According to r2SCAN+rVV10, amorphous As47Ge22Se31 (remark: a learned potential made the glass) has a ρ of 4.677 g/cc, a Young's modulus of elasticity of 27.5 GPa, a mean coordination of 2.92, a mean bond length of 2.454 Å and a ΔE_form of -0.0139 eV per atom.
At the r2SCAN+rVV10 level, aluminum zirconium tantalum oxide glass (Zr/(Al+Zr+Ta) = 0.39, Ta/(Al+Zr+Ta) = 0.05) (remark: a learned potential made the glass) shows a ρ of 4.607 g/cc, a Young's modulus of elasticity of 144 GPa, an average coordination number of the cations of 5.39, a mean bond length of 1.973 Å and a ΔE_form of -3.38 eV per atom.
According to r2SCAN+rVV10, amorphous Hf25Mg10.4Sr3.1O57.9N3.7 (remark: a learned potential made the glass) has a ρ of 7.711 g/cc, a Young's modulus of elasticity of 128 GPa, an average coordination number of the cations of 5.88, a mean bond length of 2.137 Å and a ΔE_form of -3.39 eV per atom.
According to r2SCAN+rVV10, SiAlON glass (26.6 at.% Si, 14.3 at.% Al, 27.8 at.% O and 31.3 at.% N) (remark: a learned potential made the glass) has a ρ of 2.867 g/cc, a Young's modulus of elasticity of 169 GPa, an average coordination number of the cations of 4.06, a mean bond length of 1.748 Å and a ΔE_form of -1.96 eV per atom.